Simulation summary

W adatom on the Si-terminated (112) surface of C11b WSi2, surface atoms repositioned to the most stable arrangement identified in the cell of the ideal termination
functional: RPBE
remark: the same calculation in r2SCAN missed its lab check on pure metals' adatoms; its lowest form is W on Si's site plus Si adatom; a lower path may exist; may depend on the cell's size; uses lower magnetic states in which it wasn't relaxed; this form of the face wouldn't be stable in equilibrium
migration barrier parallel to [11-1]: 1.36 eV
E‡ for migration parallel to [11-1], relative to the unreconstructed defect configuration: 1.17 eV
Em (⊥ [11-1]): 1.29 eV
transition-state energy relative to the unreconstructed defect for migration perpendicular to [11-1]: 1.10 eV

ditungsten carbide (No. 162), vacancy-assisted Re migration, occupying the W lattice site, associated with a missing W atom
functional: r²SCAN
remark: not checked against measurements; activation energies built on it missed their lab check
Em along [001]: 2.77 eV
upper bound on the 3D migration barrier: 3.16 eV
highest saddle-point energy for solute jumps, relative to the most stable solute–vacancy pair: 2.76 eV

tantalum disilicide (No. 180), diffusion of interstitial Be
functional: PBEsol on r2SCAN geometries
remark: not checked against measurements
Em along [100]: 1.75 eV
migration barrier in all three dimensions: 2.22 eV
dissolution energy of Be at the rate-limiting saddle point (reference: bulk beryllium): 3.53 eV

molybdenum (No. 229), vacancy-assisted Be migration, occupying the Mo lattice site, associated with a missing Mo atom
functional: optB86b-vdW on r2SCAN geometries
remark: not checked against measurements
migration barrier in all three dimensions: 1.09 eV
highest saddle-point energy for solute jumps, relative to the most stable solute–vacancy pair: 0.39 eV
Eb(solute–vacancy), with Eb > 0 for attraction: -0.07 eV

rhodium aluminide (No. 221), vacancy-assisted La migration, occupying the Al lattice site, associated with a missing Al atom
functional: optB86b-vdW on r2SCAN geometries
remark: not checked against measurements; an upper bound; activation energies built on it missed their lab check
migration barrier in all three dimensions: 1.95 eV
highest saddle-point energy for solute jumps, relative to the most stable solute–vacancy pair: 0.22 eV

zirconium carbide (No. 225), vacancy-assisted Cr migration, occupying the Zr lattice site, associated with a missing Zr atom
functional: PBEsol on r2SCAN geometries
remark: not checked against measurements; a lower path may be missing; activation energies built on it missed their lab check
migration barrier in all three dimensions: 5.75 eV
highest saddle-point energy for solute jumps, relative to the most stable solute–vacancy pair: 5.55 eV

zirconium (No. 194), vacancy-assisted Na migration, occupying the Zr lattice site, associated with a missing Zr atom
functional: PBEsol on r2SCAN geometries
remark: not checked against measurements
migration barrier within the (001) plane: 0.63 eV
upper bound on the 3D migration barrier: 0.74 eV
highest saddle-point energy for solute jumps, relative to the most stable solute–vacancy pair: 0.31 eV
Eb(solute–vacancy), with Eb > 0 for attraction: 0.20 eV

Ti2AlN (P63/mmc), Rh migration by the vacancy mechanism, on Al's site, paired with a vacancy of Al
functional: RPBE on r2SCAN geometries
remark: not checked against measurements; activation energies built on it missed their lab check
migration barrier within the (001) plane: 0.78 eV
highest saddle-point energy for solute jumps, relative to the most stable solute–vacancy pair: 0.66 eV

diffusion of the pair of substitutional B and a vacancy on Si sites along the Σ5 (310)[001] symmetric tilt grain boundary in fluorite NiSi2
functional: GGA-PBEsol
remark: not checked against measurements; a path might leave an antisite behind; a lower path may exist
Em along [1-30]: 1.72 eV

Ni2Al3 intermetallic (No. 164), vacancy-assisted Nb migration, occupying the Al lattice site, associated with a missing Al atom
functional: RPBE on r2SCAN geometries
remark: not checked against measurements; a structure wasn't relaxed in its final electronic state; an upper bound; activation energies built on it missed their lab check
migration barrier within the (001) plane: 0.75 eV
upper bound on the 3D migration barrier: 1.07 eV
highest saddle-point energy for solute jumps, relative to the most stable solute–vacancy pair: 0.72 eV

platinum dialuminide (No. 225), vacancy-assisted W migration, occupying the Al lattice site, associated with a missing Al atom
functional: PBEsol on r2SCAN geometries
remark: not checked against measurements; activation energies built on it missed their lab check
migration barrier in all three dimensions: 1.62 eV
highest saddle-point energy for solute jumps, relative to the most stable solute–vacancy pair: 1.62 eV

diffusion of the pair of substitutional Cu and a vacancy on Si sites in bulk fluorite CoSi2
functional: r²SCAN
remark: not checked against measurements
migration energy barrier: 1.80 eV